formula	space group	functional	result
V9W4	R-3m	DFT (r2SCAN)	DOS at the Fermi level (SOC included) 0.58 per eV per atom; cohesive energy including spin-orbit coupling 5.56 eV atom⁻¹
NaCr5Se8	C2/m	hybrid DFT (HSE06)	calculated energy band gap 0.80 eV